DFT results

rhombohedral Ca3HfTa3N8 [#166]
functional: r2SCAN
Hf 5d orbital occupancy per atom: 2.1
barycentre of the filled part of the Hf 5d band referenced to the Fermi energy: -4.63 eV
Ta 5d orbital occupancy per atom: 2.7
barycentre of the filled part of the Ta 5d band referenced to the Fermi energy: -4.99 eV
N 2p orbital occupancy per atom: 4.3
barycentre of the filled part of the N 2p band referenced to the Fermi energy: -4.14 eV

triclinic C16H12Br2CuN4 [#2]
functional: r²SCAN+rVV10
H 1s orbital occupancy per atom: 0.7
centroid of the occupied H 1s PDOS (E_VBM = 0): -6.14 eV
Br 4p orbital occupancy per atom: 5.7
centroid of the occupied Br 4p PDOS (E_VBM = 0): -1.03 eV

C8H4IO3Re [P212121]
functional: r²SCAN+rVV10
O 2p orbital occupancy per atom: 4.4
centroid of the occupied O 2p PDOS (E_VBM = 0): -5.65 eV
I 5p orbital occupancy per atom: 4.9
centroid of the occupied I 5p PDOS (E_VBM = 0): -1.53 eV

alpha-lithium aluminum hexahydride
functional: r2SCAN
Al 3p orbital occupancy per atom: 2.1
centroid of the occupied Al 3p PDOS (E_VBM = 0): -3.32 eV
H 1s orbital occupancy per atom: 1.4
centroid of the occupied H 1s PDOS (E_VBM = 0): -2.54 eV

rhombohedral CuAsCl [#166]
functional: r²SCAN+rVV10
Cu 3d orbital occupancy per atom: 9.7
centroid of the occupied Cu 3d PDOS (E_VBM = 0): -1.83 eV
As 4s orbital occupancy per atom: 1.7
centroid of the occupied As 4s PDOS (E_VBM = 0): -11.79 eV
As 4p orbital occupancy per atom: 3.3
Cl 3p orbital occupancy per atom: 5.6

BiSnTe2 [Cmcm]
functional: r²SCAN+rVV10
Sn 5p orbital occupancy per atom: 2.0
Te 5s orbital occupancy per atom: 1.8
barycentre of the filled part of the Te 5s band referenced to the Fermi energy: -11.51 eV
Te 5p orbital occupancy per atom: 4.3
barycentre of the filled part of the Te 5p band referenced to the Fermi energy: -3.09 eV

rhombohedral La6CoIn2C [#148]
functional: r2SCAN
La 5d orbital occupancy per atom: 2.0
barycentre of the filled part of the La 5d band referenced to the Fermi energy: -1.75 eV
La 4f orbital occupancy per atom: 0.2
barycentre of the filled part of the La 4f band referenced to the Fermi energy: -1.36 eV
Co 3d orbital occupancy per atom: 8.0
barycentre of the filled part of the Co 3d band referenced to the Fermi energy: -1.88 eV

Na2YInO4 [P2/m]
functional: r2SCAN
Y 4d orbital occupancy per atom: 1.2
centroid of the occupied Y 4d PDOS (E_VBM = 0): -1.92 eV
In 5s orbital occupancy per atom: 0.6
centroid of the occupied In 5s PDOS (E_VBM = 0): -4.49 eV
In 5p orbital occupancy per atom: 0.7
centroid of the occupied In 5p PDOS (E_VBM = 0): -2.29 eV

LaRh2Sn2 [I4/mmm]
functional: r2SCAN
Sn 5s orbital occupancy per atom: 1.3
barycentre of the filled part of the Sn 5s band referenced to the Fermi energy: -8.13 eV
Sn 5p orbital occupancy per atom: 2.7
barycentre of the filled part of the Sn 5p band referenced to the Fermi energy: -3.20 eV

orthorhombic Y2PdGa [#38]
functional: r2SCAN
Ga 4p orbital occupancy per atom: 2.5
barycentre of the filled part of the Ga 4p band referenced to the Fermi energy: -1.80 eV

Y4CrGa12 [Im-3m]
functional: r2SCAN
Ga 4p orbital occupancy per atom: 2.0
barycentre of the filled part of the Ga 4p band referenced to the Fermi energy: -3.26 eV

orthorhombic Au2ZnIn [#59]
functional: r2SCAN
Au 5d orbital occupancy per atom: 9.7
barycentre of the filled part of the Au 5d band referenced to the Fermi energy: -4.95 eV
Zn 3d orbital occupancy per atom: 10
barycentre of the filled part of the Zn 3d band referenced to the Fermi energy: -7.56 eV
In 5s orbital occupancy per atom: 1.5
barycentre of the filled part of the In 5s band referenced to the Fermi energy: -5.34 eV

La3Ni2Rh4 [P-1]
functional: r2SCAN
Rh 4d orbital occupancy per atom: 8.3
barycentre of the filled part of the Rh 4d band referenced to the Fermi energy: -2.49 eV

monoclinic Rb4NpI7 [#12]
functional: r²SCAN+U
Rb 4p orbital occupancy per atom: 6.0
centroid of the occupied Rb 4p PDOS (E_VBM = 0): -10.35 eV
Np 6d orbital occupancy per atom: 1.9
Np 5f orbital occupancy per atom: 4.2
centroid of the occupied Np 5f PDOS (E_VBM = 0): -0.55 eV
I 5p orbital occupancy per atom: 5.5

tetragonal Fr4Pa3O10 [#139]
functional: r2SCAN
Pa 6d orbital occupancy per atom: 1.7
barycentre of the filled part of the Pa 6d band referenced to the Fermi energy: -2.71 eV
Pa 5f orbital occupancy per atom: 1.5
barycentre of the filled part of the Pa 5f band referenced to the Fermi energy: -1.37 eV
O 2p orbital occupancy per atom: 4.7
barycentre of the filled part of the O 2p band referenced to the Fermi energy: -1.47 eV

triclinic RaHgAs2O7 [#2]
functional: r2SCAN
Hg 5d orbital occupancy per atom: 9.9
centroid of the occupied Hg 5d PDOS (E_VBM = 0): -4.79 eV
As 4s orbital occupancy per atom: 0.5
centroid of the occupied As 4s PDOS (E_VBM = 0): -8.82 eV
As 4p orbital occupancy per atom: 1.2
centroid of the occupied As 4p PDOS (E_VBM = 0): -4.91 eV

Sc3Cu2Ge4 [C2/m]
functional: r2SCAN
Sc 3d orbital occupancy per atom: 1.9
barycentre of the filled part of the Sc 3d band referenced to the Fermi energy: -2.26 eV
Cu 3d orbital occupancy per atom: 9.7
barycentre of the filled part of the Cu 3d band referenced to the Fermi energy: -3.92 eV
Ge 4s orbital occupancy per atom: 1.4
barycentre of the filled part of the Ge 4s band referenced to the Fermi energy: -9.28 eV

orthorhombic NbMo2Si6 [#21]
functional: r2SCAN
Nb 4d orbital occupancy per atom: 4.8
barycentre of the filled part of the Nb 4d band referenced to the Fermi energy: -3.09 eV
Mo 4d orbital occupancy per atom: 5.7
barycentre of the filled part of the Mo 4d band referenced to the Fermi energy: -3.16 eV
Si 3p orbital occupancy per atom: 2.6
barycentre of the filled part of the Si 3p band referenced to the Fermi energy: -4.83 eV

tetragonal Hf2ZrNi4Bi4 [#121]
functional: r2SCAN
Bi 6s orbital occupancy per atom: 1.6
centroid of the occupied Bi 6s PDOS (E_VBM = 0): -11.32 eV
Bi 6p orbital occupancy per atom: 3.7
centroid of the occupied Bi 6p PDOS (E_VBM = 0): -3.07 eV

orthorhombic Cr3CAs [#63]
functional: r2SCAN
As 4p orbital occupancy per atom: 3.9
barycentre of the filled part of the As 4p band referenced to the Fermi energy: -4.32 eV

monoclinic C15H18BrNO4S [#4]
functional: r²SCAN+rVV10
N 2p orbital occupancy per atom: 3.3
centroid of the occupied N 2p PDOS (E_VBM = 0): -5.17 eV
S 3p orbital occupancy per atom: 4.0
centroid of the occupied S 3p PDOS (E_VBM = 0): -2.24 eV
Br 4p orbital occupancy per atom: 5.0
centroid of the occupied Br 4p PDOS (E_VBM = 0): -2.43 eV

orthorhombic KNaLi2(SO4)2 [#19]
functional: r2SCAN
K 3p orbital occupancy per atom: 6.0
centroid of the occupied K 3p PDOS (E_VBM = 0): -11.03 eV
S 3p orbital occupancy per atom: 1.2
centroid of the occupied S 3p PDOS (E_VBM = 0): -5.95 eV
O 2p orbital occupancy per atom: 5.0
centroid of the occupied O 2p PDOS (E_VBM = 0): -2.63 eV

monoclinic Cr(Se2O5)(HSeO3) [#14]
functional: r²SCAN+U
Cr 3d orbital occupancy per atom: 4.0
centroid of the occupied Cr 3d PDOS (E_VBM = 0): -1.91 eV
H 1s orbital occupancy per atom: 0.3
centroid of the occupied H 1s PDOS (E_VBM = 0): -7.13 eV
Se 4p orbital occupancy per atom: 2.1
centroid of the occupied Se 4p PDOS (E_VBM = 0): -5.22 eV

cubic Zr3NiAl2C [#227]
functional: r2SCAN
C 2p orbital occupancy per atom: 3.3
barycentre of the filled part of the C 2p band referenced to the Fermi energy: -3.14 eV